We ran ωB97M-V//ωB97X-D3(BJ) on the gas-phase ion-pair process e⁻ + CuF(OH) → CuF⁺ + OH⁻ + e⁻ (remark: not checked against measurements) and found that its thermodynamic threshold energy at 0 K is 11.45 eV.
We ran r2SCAN-D4//ωB97X-D3(BJ) on the gas-phase dissociation BCl(NH2) → B(NH2) + Cl (remark: not checked against measurements) and found that its bond dissociation energy D_0 is 4.15 eV.
We ran a collision-limit estimate on ωB97M(2)//PBE0-D3(BJ) on the gas-phase reaction Ir(MeCp)(cod) → Ir(MeCp) + cod (cod: 1,5-cyclooctadiene) (remark: not checked against measurements) and found that its upper-bound log10 k(p→∞) at 200 °C, with k in s⁻¹ is -37.5, its upper-bound log10 k(p→∞) at 300 °C, with k in s⁻¹ is -27.2 and its upper-bound log10 k(p→∞) at 400 °C, with k in s⁻¹ is -20.0.
We ran r2SCAN on the coincidence interface of Mo(110) with Ti(0001) (15:14 lattice match, 0.4° rotation, strains of 1.4% and -0.6% in Ti) (remark: this method missed its lab check; an idealized interface; the partner has distorted) and found that its W_ad is 4.78 J/m2.
When the gas-phase protolysis Rh(acac)3 + HI → Rh(acac)2I + Hacac (Hacac: acetylacetone (enol), acac: acetylacetonate) is calculated with ωB97X-D3(BJ), the new Rh–I bond length in the first product is 2.50 Å, the MBO of the newly formed Rh–I bond in product 1 is 1.16, the partial atomic charge (Hirshfeld) on Rh in product 1 is 0.48 e, the interatomic distance R(H-O) of the newly created bond in the second product is 1.01 Å and the Mayer's bond order for the new hydrogen-oxygen bond in the second-listed product is 0.86.
We ran RPBE//r2SCAN+rVV10 on the reaction SbH3(g) → SbH2* + H* (dissociative adsorption; SbH2 goes to the Ge atom and H to the Si atom) at neighbouring atoms of two dimers in one row (bare Si and bare Ge) on clean Si(001)-2×1 (2.36 nm² cell) (remark: not checked against measurements) and found that its product energy referenced to the separated reactants is -1.32 eV.
We ran PBEsol on perovskite LaScO3 ((111) film at +2% biaxial strain, space group P21/c) (remark: not checked against measurements) and found that its strain energy with respect to the stress-free structure is 35.8 meV per formula unit and its average in-plane normal stress (positive in tension) is 4.6 GPa.
We ran HSE06 on r2SCAN+rVV10 geometries on a freestanding ZrO2 membrane with (100) faces and 6 cation layers, derived from the antipolar orthorhombic Pbca polymorph (Miller indices based on a 10.1 × 5.3 × 5.1 Å unit cell, relaxed in-plane lattice constants, areas taken before relaxation, unpassivated) (remark: not checked against measurements; the k-mesh can miss a band edge) and found that its two-surface average ionization energy (IE) is 8.17 eV, its χ (mean of both faces) is 3.03 eV and its calculated energy gap (counting any surface states) is 5.13 eV.
When calcium-doped wurtzite ZnS (16.7% of cation sites) (fully relaxed Zn40Ca8S48 supercell, one special quasi-random structure) is calculated with r2SCAN+rVV10, the density is 3.716 g/cm^3, the effective polar phonon frequency for E ⊥ c is 266 1/cm and the effective frequency of polar phonons polarized along c is 239 1/cm.
When an O atom (bonded to 1 Ga and 2 Zn; 2.69 Å from the defect) at an O vacancy holding one H (charge +1; as H on metal; the missing O was bonded to 2 In and 1 Ga; nearest metals Ga at 1.9 Å, In at 2.4 Å, In at 2.9 Å, Zn at 3.3 Å and Zn at 4.0 Å) in a-InGaZnO4 (low density, 4.75 g/cc) is calculated with r2SCAN (remark: such values missed their lab check; a learned potential made the glass), the ¹⁷O quadrupole coupling constant (C_Q) is -4.15 MHz and the η (EFG) is 0.85.
When randomly placed interstitial C atoms in orthorhombic titanium disilicide (space group Fddd, No. 70) (11.9 defects per 100 lattice sites, static lattice, directionally averaged) is calculated with PBEsol + Kubo-Greenwood (remark: not checked against measurements; a cell changed shape, which a film might not allow), the electrical resistivity in the T → 0 limit is 206 μΩ cm and the residual resistivity per unit defect concentration is 17 μΩ cm per % of sites.
We ran HSE06 at r2SCAN's lattice on the V_Hf-H_i complex in monoclinic hafnium oxide (charge -1, at a 3-fold site of O, C1 symmetry, local vibrational mode: the 2nd highest of 3, shared by the defect's O and H) (remark: its lab check passed, but had no case like this; the structure may be metastable in r2SCAN; the structure changed as it relaxed) and found that its wave number within the harmonic approximation is 988 1/cm.
When Cl atom transfer from adsorbed TaCl3 to the Si-terminated TaSi2(10-12) surface, leaving TaCl2* is calculated with harmonic transition-state theory on rev-vdW-DF2 (remark: this method missed its lab check on barriers; the surface itself rearranges; the saddle is mainly another motion than the bond's breaking), the log10 of the forward rate constant in s⁻¹ at 200 °C is 8.3, the log10 of the forward rate constant in s⁻¹ at 300 °C is 9.1 and the log10 of the forward rate constant in s⁻¹ at 400 °C is 9.6.
We ran rev-vdW-DF2//r2SCAN+rVV10 on ZnMe2 adsorbed on α-cristobalite SiO2(101) with 2.4 OSiMe3 and 2.4 OH per nm² (molecular adsorption, coverage 0.61 nm⁻²) (remark: not checked against measurements; distant slab atoms move, so it may depend on the cell's size; one of several forms of this termination) and found that its adsorption energy (negative if bound) is -0.47 eV.
When S substituting for Co at the Σ5 (310)[001] symmetric tilt grain boundary in fluorite CoSi2 (1.12 at/nm² of solute) is calculated with RPBE (remark: not checked against measurements; a lower structure may exist; a lower, rearranged form isn't counted), the lowest segregation energy relative to the same kind of site in bulk CoSi2 (negative if bound) is -0.43 eV.
When the reaction RuO4 → RuO3* + O* at a full inhibitor layer of HCOOH (bound by HCOOH → CHO2* + ½ H2; 6.7 per nm²) on bare Cu(111) (1.48 nm² cell) is calculated with optB88-vdW//r2SCAN+rVV10 (remark: not checked against measurements; a surface atom is drawn up, over an unknown barrier; the inhibitors move aside, over an unknown barrier), the reaction energy from the separated reactants to the adsorbed products is -0.78 eV.
When the reaction SiH4(g) → SiH3* + H* (dissociative adsorption; SiH3 goes to the Ga adatom and H to the N rest atom) at an adatom and the nearest rest atom (bare Ga and bare N) on Ga-adatom-stabilized clean GaN(000-1)-(2×2) surface (1.05 nm² supercell) is calculated with HSE06-D3(BJ)//r2SCAN+rVV10 (remark: not checked against measurements), the E_ads before reaction (negative = bound) is -0.57 eV and the product energy referenced to the separated reactants is -3.31 eV.
When the etch step (*N)2(*NH)Si(OH) + HCl(g) → (*N)(*NH)SiCl(OH) + *NH (HCl breaking the Si-N back bond (to *N)) on β-Si3N4(0001) with 6.0 OH and 6.0 NH per nm² (1.50 nm² cell) is calculated with r2SCAN+rVV10 (remark: the surface is metastable, as it has a lower form), the length of the newly formed Si–Cl bond in the product is 2.07 Å and the length of the newly formed N–H bond in the product is 1.02 Å.
We ran scalar-relativistic r2SCAN on an isolated pair of neutral N and Sn atoms (lowest electronic state found) and found that its HOMO energy at 0.45 Å is -3.27 eV, its HOMO energy at 0.5 Å is -3.35 eV, its HOMO energy at 0.6 Å is -2.78 eV, its HOMO energy at 0.7 Å is -2.26 eV, its HOMO energy at 0.8 Å is -1.74 eV and its HOMO energy at 0.9 Å is -1.96 eV.
When InAs (F-43m) with Al on 6.25% of the In sites (1.1×10²¹ cm⁻³) (periodic array of neutral dopants, at the undoped r2SCAN+rVV10 lattice) is calculated with r2SCAN (remark: not checked against measurements), the mean stress-free linear lattice strain is -0.461 %, the solute lattice expansion coefficient (linear strain per solute number density) is -4.15 Å^3 and the calculated strain-only band gap change ΔE_g on doping is 0.076 eV.
We ran r2SCAN+rVV10 on the reaction Ti(NMe2)4 → C8H23N4Ti* + H* (by C-H scission; Ti(NMe2)4 = tetrakis(dimethylamido)titanium) at a full inhibitor layer of (dimethylamino)trimethylsilane (bound by SiMe3(NMe2) → SiC5H14N* + ½ H2; 1.9 per nm²) on clean Ru(0001) surface (surface cell area 1.57 nm²) (remark: the inhibitors move aside, over an unknown barrier) and found that its C–H distance between the reacting atoms in the transition state is 1.62 Å, its H–Ru distance between the reacting atoms in the transition state is 1.70 Å and its C–Ru distance between the reacting atoms in the transition state is 2.42 Å.
We ran PBEsol ΔSCF on r2SCAN+rVV10 geometries on a C atom (bonded to 3 H and C) of intact adsorbed acetic acid on clean Co(0001) surface (θ = 1.19 nm⁻²) (remark: not checked against measurements; the hole is probably overscreened in this small cell) and found that its C 1s binding energy shift with respect to C bound to 3 H and another C in gaseous AcOH (adsorbate-free surface's work function added) is -0.55 eV.
We ran RPBE ΔSCF on r2SCAN+rVV10 geometries on an O atom (in Cl3MoO; bonded to Mo, and to Al of the surface) of reacted MoOCl4 (split into Cl3MoO (on Al and Ni) and Cl (on Al and Ni)) on pristine NiAl (110) facet (θ = 1.08 nm⁻²) (remark: not checked against measurements; other products may be lower) and found that its BE(O 1s) + Φ(adsorbate-free surface) − BE(O 1s, O bonded to Mo in MoOCl4 gas) is -4.17 eV.
We ran RPBE on rescaled r2SCAN geometries on a free-standing 1.77 nm thick (001) film of tetragonal niobium arsenide (space group I41md, No. 109) (12 atomic layers thick, inequivalent surfaces, Nb-terminated top covered by an ordered hydrogen overlayer at 8.3 atoms nm⁻², T = 300 K, current ∥ the more conductive in-plane ⟨100⟩ axis) (remark: not checked against measurements; functionals differ widely on its moments) and found that its conductance per unit width in the ballistic limit is 7.78 G₀/nm, its area-specific ballistic conductance G_bal/A is 0.339 ×10¹⁵ S/m², its conductance per unit cross section relative to bulk in the ballistic limit is 6.33, its (σ/τ)/(σ/τ)_bulk at equal constant τ is 4.76 and its fraction of the adsorbate-free film's ballistic conductance along the same lattice direction is 1.31.
We ran r2SCAN on an O vacancy in amorphous In-Zn oxide (In:Zn = 1:1) (mean over samples, Fermi level at the conduction band minimum, against ½O2) (remark: a learned potential made the glass; not checked against measurements) and found that its sum of the lowest formation energy and the long-range migration barrier, charge +2 is 2.60 eV.
When oxygen vacancy near the a-HfO2/a-InGa3Zn2O8 interface (0.2 Å into the amorphous HfO2 from interface 1, total charge 0, reaction: the O vacancy + H2 → 2 H on its cations) is calculated with r2SCAN+rVV10 (remark: one path at one site in one model; not checked against measurements), the transition-state energy, E_TS, with the bare neutral site and H2 in the gas phase as the energy zero is 1.14 eV.
We ran LAK on r2SCAN geometries on an In atom (bonded to 6 O; 3.16 Å from the defect) at interstitial H (charge -1; as H on metal; nearest metals In at 1.8 Å, In at 2.1 Å, Zn at 2.6 Å, Ga at 3.1 Å and In at 3.2 Å) in amorphous 3:1:2 indium-gallium-zinc oxide (remark: such values missed their lab check, which had only other elements; a learned potential made the glass; usually not the lowest form at this charge) and found that its indium-115 quadrupolar coupling C_Q is 132 MHz.
When free-standing 2H-MoTe2 monolayer with an Te interstitial inside the layer is calculated with r2SCAN+rVV10 with spin–orbit coupling (remark: the same atoms are lower as another defect; an unsure charge correction; such values missed their lab check), the ε(2-/-) − E_v is 1.64 eV, the E_c − ε(2-/-) is -0.60 eV and the (-1/-2) charge transition level relative to the vacuum level is -3.31 eV.
When a free-standing 1.82 nm thick (100) film of cubic tantalum (space group Im-3m, No. 229) (conduction along [001] at 300 K, 11 atomic planes thick) is calculated with PBEsol on rescaled r2SCAN geometries (remark: not checked against measurements), the conductance per unit width in the ballistic limit is 28.8 G₀/nm, the area-specific ballistic conductance G_bal/A is 1.24 ×10¹⁵ S/m², the conductance per unit cross section relative to bulk in the ballistic limit is 0.669 and the (σ/τ)/(σ/τ)_bulk at equal constant τ is 0.541.
We ran PBE0-D3(BJ)//ωB97X-D3(BJ) on the gas-phase dissociative ionization e⁻ + InMe2(OMe) → InMe(OMe)⁺ + CH3 + 2 e⁻ (remark: not checked against measurements) and found that its thermodynamic threshold energy at 0 K is 9.11 eV.
We ran HSE06 on r2SCAN geometries on an O atom (bonded to 2 Ga and 1 Zn at 1.84 to 2.03 Å) (the higher in coupling of 2 such) in amorphous Ga-Zn oxide (Ga:Zn = 5:1) (defect-free, quenched sample 2) (remark: such values missed their lab check; a learned potential made the glass; the sign means little, as η is near 1) and found that its ¹⁷O quadrupole coupling constant (C_Q) is 2.35 MHz.
We ran transition-state theory on r2SCAN+rVV10 on the reaction As-Se + H2O → As-OH + H-Se of one molecule with one As-Se bond in amorphous-phase As2Se3 (one bond chosen as representative, 2.43 Å long, coordination 3 Se at the attacked As and 2 As at the leaving Se, angle at that Se 98°) (remark: not checked against measurements; a learned potential made the glass; may be several orders of magnitude too high; no tunnelling or back reaction) and found that its log10 rate coefficient (s⁻¹, molecule already at the bond, 25 °C) is -11.4 and its log₁₀ of the pseudo-first-order rate constant per bond in s⁻¹, in equilibrium with gas at 1 bar and 25 °C is -14.4.